Computed values

Formula; Space group; Method; Remark; ΔE_mix vs. R3̄m Bi₄Se₂S and R3̄m Bi₄Te₂S [meV per atom]
Bi₈S₂Se₃Te; Pm, no. 6; PBEsol+D3(BJ); doubtful: it includes the strain energy of another functional's geometry; 3.050